First-principles data

TiTe<sub>2</sub> in P6<sub>3</sub>mc by HSE06+D3(BJ) (remark: doubtful: it includes the strain energy of another functional's geometry) -> formation energy -0.79 eV/atom; vs experimental value: TiTe2 (P-3m1): formation enthalpy -50.9 kcal/mol
SrPd<sub>3</sub>Si in P4/nmm, neutral vacancy on the palladium sublattice (9-fold site), 40-site supercell by LDA -> DOS within ~0.4 eV of E<sub>F</sub> 0.427 states/eV per atom
HfTi<sub>3</sub>Ni<sub>4</sub>Si<sub>4</sub> in P-43m, neutral nickel on the silicon site (site 2 of 2), 24-site supercell by r2SCAN (remark: doubtful) -> total spin magnetic moment of the cell 0.469 μB, largest local spin magnetic moment μ<sub>spin</sub> 0.291 μB
Ir<sub>2</sub>Ni in Immm by HSE06 (remark: doubtful: it includes the strain energy of another functional's geometry) -> formation energy 0.06 eV/atom
Fe2Co2Al7 in C2/m by r2SCAN -> DOS within ~0.4 eV of E<sub>F</sub> 0.385 states/eV per atom, spin polarization P close to the Fermi level -27.07 %, largest local spin magnetic moment μ<sub>spin</sub> 1.857 μB
In<sub>7</sub>GaSe<sub>5</sub>S<sub>3</sub> in P3m1, substitutional aluminum impurity at the indium site (site 1 of 7), 14.3% Al-doped by HSE06+D3 -> calculated max. energy gap near E<sub>F</sub> 1.508 eV, calculated HOMO-LUMO gap 1.508 eV
HfIrAl<sub>2</sub> in Cmcm by r2SCAN -> formation energy -0.84 eV/atom
HgP<sub>2</sub> (001) surface in P4<sub>3</sub>2<sub>1</sub>2, 4.9-Å-thick slab by PBEsol -> calculated direct gap E<sub>g</sub>,dir 1.491 eV
CdHg<sub>2</sub>STe<sub>2</sub> (100) surface in Imm2, 11.2-Å-thick slab by HSE06 -> calculated bandgap 1.15 eV
W<sub>4</sub>Rh<sub>5</sub>Zn in P4/mmm, substitutional silver impurity at the rhodium site (site 2 of 3), 20% Ag-doped by OFR2 -> DOS within ~0.4 eV of E<sub>F</sub> 0.594 states/eV per atom
W<sub>2</sub>SnS<sub>4</sub>Se<sub>2</sub>, substitutional chlorine impurity at the selenium site (next to 1 Sn and 2 W) in a sheet, 16.7% Cl-doped by SCAN -> calculated max. energy gap near E<sub>F</sub> 0.412 eV, calculated HOMO-LUMO gap 0.000 eV
KBiO<sub>2</sub> in C2/c, substitutional tin impurity at the bismuth site, 1/8 substitution by PBEsol -> substitutional energy 0.14 eV
Au<sub>4</sub>Cu<sub>4</sub>Ge in I4/mmm, substitutional cadmium impurity at the gold site, 1/12 substitution by HISS -> DOS within ~0.4 eV of E<sub>F</sub> 0.217 states/eV per atom
ZrCoGa (10-10) surface in P-62m, 19.8-Å-thick slab by r2SCAN -> γ<sub>surf</sub> 2.03 J m⁻²
Al<sub>7</sub>P<sub>5</sub>As<sub>2</sub> in R3m, substitutional tellurium impurity at the arsenic site (site 1 of 2), 1/8 substitution by r2SCAN+D3(BJ) -> substitutional energy 1.43 eV
MgPbBr<sub>4</sub> in P2/m, substitutional tin impurity at the lead site, 1/4 substitution by r2SCAN+rVV10 -> calculated max. energy gap near E<sub>F</sub> 2.943 eV, calculated HOMO-LUMO gap 2.943 eV